Simulation summary

Compound & Space group & System & experimental value & Functional & Result \\
\hline
HfTa₃Nb₂C₃ & P3m1 & - & - & PET-OMat-S (machine-learned potential) & Voigt–Reuss–Hill shear modulus 92.83 GPa; isotropic Young's modulus in the Voigt–Reuss–Hill (VRH) scheme 242.6 GPa; elastic stiffness c11 386.9 GPa; elastic stiffness c12 106.0 GPa; elastic stiffness c13 122.3 GPa; elastic stiffness c33 408.3 GPa \\
SrIn₂H₂ & P-3m1 & - & - & PET-OMAD-S (machine-learned potential) & Voigt–Reuss–Hill shear modulus 23.55 GPa; isotropic Young's modulus in the Voigt–Reuss–Hill (VRH) scheme 58.77 GPa; elastic stiffness c11 90.07 GPa; elastic stiffness c12 41.98 GPa; elastic stiffness c13 16.69 GPa; elastic stiffness c33 47.41 GPa \\
CdInGaSe₂Te₂ & C2 & - & - & PET-MAD-S 1.6 (machine-learned potential) & Voigt–Reuss–Hill shear modulus 16.05 GPa; isotropic Young's modulus in the Voigt–Reuss–Hill (VRH) scheme 40.82 GPa; maximum zone-centre phonon frequency ω_max of the modelled cell 233.9 cm⁻¹; ΔE_mix vs. C2 CdGa₂Se₂Te₂ and C2 CdIn₂Se₂Te₂ -1.672 meV per atom; ν_VRH 0.272; polycrystalline P-wave velocity 3.087 km/s \\
Sr2YS3 & P-3m1 & - & - & PET-OMat-S (machine-learned potential) & Voigt–Reuss–Hill shear modulus 38.92 GPa; isotropic Young's modulus in the Voigt–Reuss–Hill (VRH) scheme 96.19 GPa; elastic stiffness c11 108.3 GPa; elastic stiffness c12 30.23 GPa; elastic stiffness c13 41.57 GPa; elastic stiffness c33 103.0 GPa \\
Mg5CdTeS2Se3 & Pmm2 & - & - & PET-OMat-S (machine-learned potential) & Voigt–Reuss–Hill shear modulus 36.31 GPa; isotropic Young's modulus in the Voigt–Reuss–Hill (VRH) scheme 90.80 GPa; maximum zone-centre phonon frequency ω_max of the modelled cell 310.9 cm⁻¹; ΔE_mix vs. Pmm2 Mg₅CdS₃Se₃ and Pmm2 Mg₅CdTe₃Se₃ 21.60 meV per atom; ν_VRH 0.251; polycrystalline P-wave velocity 5.043 km/s \\
Mo2BSn & P63/mmc & - & - & PET-OMat-S (machine-learned potential) & Voigt–Reuss–Hill shear modulus 78.66 GPa; isotropic Young's modulus in the Voigt–Reuss–Hill (VRH) scheme 201.8 GPa; elastic stiffness c11 247.5 GPa; elastic stiffness c12 113.8 GPa; elastic stiffness c13 103.6 GPa; elastic stiffness c33 257.5 GPa \\
ordered Sn₀.₁Ge₀.₉ & Imm2 & - & - & PET-OMAD-S (machine-learned potential) & Voigt–Reuss–Hill shear modulus 34.70 GPa; isotropic Young's modulus in the Voigt–Reuss–Hill (VRH) scheme 87.09 GPa; ν_VRH 0.255; empirically estimated Vickers hardness 5.239 GPa; polycrystalline P-wave velocity 4.433 km/s; aggregate shear-wave velocity VS 2.542 km/s \\
TlGaCl₅F & P1 & - & - & DFT (PBEsol) & Voigt–Reuss–Hill shear modulus 15.46 GPa; isotropic Young's modulus in the Voigt–Reuss–Hill (VRH) scheme 39.13 GPa; maximum zone-centre phonon frequency ω_max of the modelled cell 423.4 cm⁻¹; ΔE_mix vs. R-3 TlGaF₆ and R-3 TlGaCl₆ 21.04 meV per atom; ν_VRH 0.266; polycrystalline P-wave velocity 3.307 km/s \\
ordered Sc₀.₅In₀.₅YN₂ & C2/m & - & - & PET-OMat-S (machine-learned potential) & Voigt–Reuss–Hill shear modulus 98.70 GPa; isotropic Young's modulus in the Voigt–Reuss–Hill (VRH) scheme 247.1 GPa; ν_VRH 0.252; polycrystalline P-wave velocity 7.010 km/s; aggregate shear-wave velocity VS 4.038 km/s; Debye temperature from elastic constants 560.7 K \\
BaMgAu & P-6m2 & - & - & PET-OMAD-S (machine-learned potential) & Voigt–Reuss–Hill shear modulus 8.56 GPa; isotropic Young's modulus in the Voigt–Reuss–Hill (VRH) scheme 23.56 GPa; elastic stiffness c11 50.50 GPa; elastic stiffness c12 40.06 GPa; elastic stiffness c13 21.14 GPa; elastic stiffness c33 34.90 GPa \\
alpha-CdSO4 & Pmn21 & at 8 GPa & - & DFT (PBEsol) & Voigt–Reuss–Hill shear modulus 34.32 GPa; isotropic Young's modulus in the Voigt–Reuss–Hill (VRH) scheme 93.74 GPa; ν_VRH 0.366; polycrystalline P-wave velocity 5.606 km/s; aggregate shear-wave velocity VS 2.580 km/s \\
Pb₃Hg₂Se₃Te₂ & Cm & - & - & r2SCAN meta-GGA & Voigt–Reuss–Hill shear modulus 14.56 GPa; isotropic Young's modulus in the Voigt–Reuss–Hill (VRH) scheme 37.25 GPa; ν_VRH 0.279; polycrystalline P-wave velocity 2.415 km/s; aggregate shear-wave velocity VS 1.337 km/s; Debye temperature from elastic constants 141.3 K \\
CdSnO₃ (cadmium metastannate) & R3c & - & CdSnO3 (perovskite structure, Pnma): longitudinal speed of sound 6.33 km/s (polycrystal), transverse speed of sound 3.38 km/s (polycrystal) & PET-OMat-S (machine-learned potential) & Voigt–Reuss–Hill shear modulus 71.52 GPa; isotropic Young's modulus in the Voigt–Reuss–Hill (VRH) scheme 184.3 GPa; relative energy vs. the R-3 polymorph 33.02 meV per atom; ν_VRH 0.288; polycrystalline P-wave velocity 5.800 km/s; aggregate shear-wave velocity VS 3.164 km/s \\
ordered Na₀.₅K₀.₅TlBr₂ & Cmmm & - & - & DFT (PBEsol) & Voigt–Reuss–Hill shear modulus 8.08 GPa; isotropic Young's modulus in the Voigt–Reuss–Hill (VRH) scheme 21.31 GPa; maximum zone-centre phonon frequency ω_max of the modelled cell 129.1 cm⁻¹; ΔE_mix vs. Cmmm NaTl₃Br₄ and Cmmm NaK₃Br₄ -3.180 meV per atom; ν_VRH 0.318; polycrystalline P-wave velocity 2.479 km/s \\
Ir2Ru & Immm & - & - & PET-OMAD-S (machine-learned potential) & Voigt–Reuss–Hill shear modulus 258.0 GPa; isotropic Young's modulus in the Voigt–Reuss–Hill (VRH) scheme 626.1 GPa; ν_VRH 0.213; polycrystalline P-wave velocity 6.032 km/s; aggregate shear-wave velocity VS 3.641 km/s; Debye temperature from elastic constants 499.6 K \\
ordered Cd₀.₇₅Mg₀.₂₅Te & P-4m2 & - & - & PET-OMAD-S (machine-learned potential) & Voigt–Reuss–Hill shear modulus 12.27 GPa; isotropic Young's modulus in the Voigt–Reuss–Hill (VRH) scheme 33.31 GPa; elastic stiffness c11 59.14 GPa; elastic stiffness c12 23.63 GPa; elastic stiffness c13 33.88 GPa; elastic stiffness c33 48.23 GPa \\
Ti₃RePd₂ & P4/mmm & - & - & PET-OMat-S (machine-learned potential) & Voigt–Reuss–Hill shear modulus 46.00 GPa; isotropic Young's modulus in the Voigt–Reuss–Hill (VRH) scheme 126.2 GPa; elastic stiffness c11 229.6 GPa; elastic stiffness c12 136.1 GPa; elastic stiffness c13 146.3 GPa; elastic stiffness c33 173.2 GPa \\
HgCP2 & P21/c & - & - & rVV10 & Voigt–Reuss–Hill shear modulus 6.26 GPa; isotropic Young's modulus in the Voigt–Reuss–Hill (VRH) scheme 16.63 GPa; maximum zone-centre phonon frequency ω_max of the modelled cell 1305 cm⁻¹; ν_VRH 0.329 \\
Ta₂FeCoPt₄ & Cmmm & - & - & PET-OMat-S (machine-learned potential) & Voigt–Reuss–Hill shear modulus 112.4 GPa; isotropic Young's modulus in the Voigt–Reuss–Hill (VRH) scheme 287.5 GPa; ν_VRH 0.278; polycrystalline P-wave velocity 4.564 km/s; aggregate shear-wave velocity VS 2.529 km/s; Debye temperature from elastic constants 341.3 K \\
Sn₂Se₅ & C2/m & - & - & DFT (PBEsol) & Voigt–Reuss–Hill shear modulus 10.73 GPa; isotropic Young's modulus in the Voigt–Reuss–Hill (VRH) scheme 27.22 GPa; ν_VRH 0.268; polycrystalline P-wave velocity 2.501 km/s; aggregate shear-wave velocity VS 1.407 km/s \\
PdTeO₄ & C2/c & - & - & DFT (PBEsol) & Voigt–Reuss–Hill shear modulus 19.91 GPa; isotropic Young's modulus in the Voigt–Reuss–Hill (VRH) scheme 49.63 GPa; ν_VRH 0.246; polycrystalline P-wave velocity 3.400 km/s; aggregate shear-wave velocity VS 1.973 km/s; Debye temperature from elastic constants 258.0 K \\
CsScGeBr₃Cl₃ & P1 & - & - & DFT (PBEsol) & Voigt–Reuss–Hill shear modulus 4.20 GPa; isotropic Young's modulus in the Voigt–Reuss–Hill (VRH) scheme 11.47 GPa; ν_VRH 0.366; polycrystalline P-wave velocity 2.518 km/s; aggregate shear-wave velocity VS 1.156 km/s \\
ordered In₀.₅Al₀.₅GaO₃ & Cm & - & - & SevenNet-0 (machine-learned potential) & Voigt–Reuss–Hill shear modulus 57.26 GPa; isotropic Young's modulus in the Voigt–Reuss–Hill (VRH) scheme 151.8 GPa; maximum zone-centre phonon frequency ω_max of the modelled cell 696.6 cm⁻¹; ΔE_mix vs. Cm InAl₃O₆ and Cm InGa₃O₆ 5.894 meV per atom; ν_VRH 0.326; polycrystalline P-wave velocity 6.367 km/s \\
PbTa2O6 & C2/m & - & - & r2SCAN meta-GGA & Voigt–Reuss–Hill shear modulus 48.95 GPa; isotropic Young's modulus in the Voigt–Reuss–Hill (VRH) scheme 126.7 GPa; ν_VRH 0.294; polycrystalline P-wave velocity 4.509 km/s; aggregate shear-wave velocity VS 2.435 km/s \\